| formula | space group | case | method | result |
|---|---|---|---|---|
| InCr$_2$Se$_4$ | I4$_1$/amd | Zn$_\text{In}$, site fraction 1/4 | HISS | density of electronic states g(E) within roughly 0.4 eV on either side of the Fermi level 0.120 states/eV per atom; spin polarisation near the Fermi level 98.59 %; total magnetic moment per cell 27 μ_B; maximum spin magnetic moment on a single atom 3.619 μ_B |
| zirconium monophosphide (ZrP) | R3m | S$_\text{P}$ (site 2 of 2), site fraction 1/14 | DFT-HSE06 | density of electronic states g(E) within roughly 0.4 eV on either side of the Fermi level 0.247 states/eV per atom |
| Mg3Zr2Ga3 | Pmmm | neutral Zr vacancy, 32-atom cell | DFT-r2SCAN | density of electronic states g(E) within roughly 0.4 eV on either side of the Fermi level 0.337 states/eV per atom |
| Mo$_3$B$_2$ | P4/mbm | Ga$_\text{Mo}$ (6-fold site), site fraction 1/18 | TASK | density of electronic states g(E) within roughly 0.4 eV on either side of the Fermi level 0.445 states/eV per atom |
| Nb$_2$Ti$_5$C$_6$N | P1 | neutral N$_\text{C}$ (site 4 of 6), supercell of 28 atoms | DFT-r2SCAN | density of electronic states g(E) within roughly 0.4 eV on either side of the Fermi level 0.292 states/eV per atom |
| Zr$_3$HfCN$_3$ | P4mm | neutral Zr$_\text{Hf}$, supercell of 32 atoms | MS1 | density of electronic states g(E) within roughly 0.4 eV on either side of the Fermi level 0.283 states/eV per atom |
| Pd$_2$P | Cmc2$_1$ | - | vdW-DF | density of electronic states g(E) within roughly 0.4 eV on either side of the Fermi level 0.341 states/eV per atom |
| ZnRh$_2$LaSi | P4/nmm | neutral H$_\text{i}$, supercell of 30 atoms | DFT-PBEsol | density of electronic states g(E) within roughly 0.4 eV on either side of the Fermi level 0.436 states/eV per atom |